First-principles data

Formula, Symmetry, System, Method, Remark, Result
1T-HfS₂, P3̄m1, "2D sheet, layer count 2", PBE+D3(BJ), -, conduction-band effective mass 0.43 m0
Sn₂S₂TeSe, -, 2D sheet, PBE, -, calculated E_g 0.0 eV
Zn₇Hg₂S₃Te₆, Cm, -, Stillinger-Weber (force field), -, isotropic aggregate V_S 2.079 km s⁻¹; Debye characteristic temperature from elastic data 233.0 K
Sc3V3Tl2C2, P-4m2, -, LDA, doubtful: it includes the strain energy of another functional's geometry, E_f -0.3 eV per atom